{"compound": "CdCu2Se4Si", "space_group": "Ama2", "method": "DFT-r2SCAN", "mean density of states in a window of roughly ±0.4 eV centred on EF [states/eV per atom]": 0.339}
{"compound": "orthorhombic tridymite (O2Si)", "space_group": "C222_1", "system": "+1.8% [001]/[100] shear strain", "method": "DFT-PBEsol", "remark": "doubtful", "hole effective mass (harmonic mean over directions) [m_e]": 2.400}
{"compound": "CrHf2Mn", "space_group": "Fm-3m", "system": "-3% uniaxial deformation along [111]", "method": "DFT-HSE06", "calculated band gap Eg [eV]": 0.00}
{"compound": "Pb2S3Sn", "space_group": "Pmmn", "system": "+0.5% isotropic strain within the (001) plane", "method": "DFT-PBEsol", "E_strain [meV per atom]": 0.560, "average of the two in-plane principal stresses (tension taken as positive) [GPa]": 0.772}
{"compound": "titanite-type CaGe2O5", "space_group": "C2/c", "system": "+2.4% isotropic strain within the (100) plane", "method": "r2SCAN0", "calculated minimum direct band gap [eV]": 5.208}
{"compound": "S4Se2TiZr2", "space_group": "P3m1", "method": "AK13", "effective mass of electrons [m_e]": 0.70}
{"compound": "Ba2GeSe4", "space_group": "P2_1/m", "method": "DFT-PBEsol", "formation energy [eV per atom]": -1.37}
{"compound": "Co12CrSn3", "space_group": "P4/mmm", "method": "DFT-r2SCAN", "mean density of states in a window of roughly ±0.4 eV centred on EF [states/eV per atom]": 0.905, "DOS spin polarization near EF [%]": -35.41, "largest local spin magnetic moment μ_spin [μB]": 1.602}
{"compound": "AuCr2Se4", "space_group": "Fd-3m", "method": "DFT-PBEsol", "stiffness matrix element C44 [GPa]": 23.87, "largest local spin magnetic moment μ_spin [μB]": 2.758, "Poisson's ratio (Voigt–Reuss–Hill average)": 0.390, "polycrystalline longitudinal sound velocity [km/s]": 4.005, "S-wave velocity of the polycrystalline material [km/s]": 1.704, "elastic Debye temperature θD [K]": 209.4}
{"compound": "B4CrCuNb4", "space_group": "P4/m", "method": "DFT-r2SCAN", "mean density of states in a window of roughly ±0.2 eV centred on EF [states/eV per atom]": 0.223}
{"compound": "CrSbZr", "space_group": "Pnma", "system": "+1.6% uniaxial deformation along [010]", "method": "PBEsol+SOC", "largest local spin magnetic moment μ_spin [μB]": 2.808, "maximum absolute local orbital moment [μB]": 0.003}
{"compound": "MoS2Se2Ta", "system": "nanosheet, +1% uniaxial strain along the shortest lattice vector", "method": "DFT-HSE06", "calculated band gap Eg [eV]": 0.00}
{"compound": "CrMoV2", "space_group": "P4/mmm", "method": "DFT-HSE06", "mean density of states in a window of roughly ±0.2 eV centred on EF [states/eV per atom]": 0.677, "average electron speed at the Fermi level [10⁵ m/s]": 6.194}
{"compound": "Se4SnV", "space_group": "C2/m", "method": "DFT-HSE06", "net magnetization [Bohr magnetons per atom]": 0.26}
{"compound": "ZrPdAuIn", "space_group": "F-43m", "method": "DFT-HSE06", "mean density of states in a window of roughly ±0.2 eV centred on EF [states/eV per atom]": 0.317, "average electron speed at the Fermi level [10⁵ m/s]": 7.870}
{"compound": "CeGaO3", "space_group": "R-3c", "method": "DFT-PBEsol", "mean density of states in a window of roughly ±0.2 eV centred on EF [states/eV per atom]": 1.873, "DOS spin polarization near EF [%]": 99.99, "largest local spin magnetic moment μ_spin [μB]": 0.972}
{"compound": "SiC", "space_group": "P3m1", "method": "EV93", "effective mass of electrons [m_e]": 0.36, "measured": "SiC (alpha, wurtzite, P63mc): electron mass = 0.6 m_e (300 K)"}
{"compound": "hcp Cu", "space_group": "P63/mmc", "system": "+4.5% biaxial strain in the (0001) plane, other dimensions held", "method": "sX-LDA", "mean density of states in a window of roughly ±0.2 eV centred on EF [states/eV per atom]": 0.225, "average electron speed at the Fermi level [10⁵ m/s]": 14.79}
{"compound": "pyrochlore O7Sc2Si2", "space_group": "Fd-3m", "system": "+2.25% [001]/[110] shear strain", "method": "DFT-PBEsol", "calculated band gap Eg [eV]": 3.79}
{"compound": "Ti2Co3Al", "space_group": "P4/mmm", "system": "-2.25% biaxial strain in the (001) plane", "method": "HSE12s", "remark": "doubtful", "calculated band gap Eg [eV]": 0.00}
{"compound": "AsSU", "space_group": "P4/nmm", "method": "DFT-r2SCAN", "remark": "doubtful", "stiffness matrix element C44 [GPa]": 54.68, "Poisson's ratio (Voigt–Reuss–Hill average)": 0.229, "polycrystalline longitudinal sound velocity [km/s]": 4.270, "S-wave velocity of the polycrystalline material [km/s]": 2.531, "elastic Debye temperature θD [K]": 300.3}
{"compound": "LaRh2Si2", "space_group": "I4/mmm", "method": "DFT-HSE06", "mean density of states in a window of roughly ±0.4 eV centred on EF [states/eV per atom]": 0.327}
{"compound": "Mn2Ir3Zn", "space_group": "P4/mmm", "system": "on the lattice of W2Ir3Zn", "method": "DFT (LDA)", "mean density of states in a window of roughly ±0.2 eV centred on EF [states/eV per atom]": 1.091, "DOS spin polarization near EF [%]": 12.30, "largest local spin magnetic moment μ_spin [μB]": 0.989}
{"compound": "SrMoF6", "space_group": "Fm-3m", "method": "DFT-PBEsol", "lowest Γ-point phonon frequency excluding acoustic modes (imaginary reported as negative) [cm-1]": 24.81}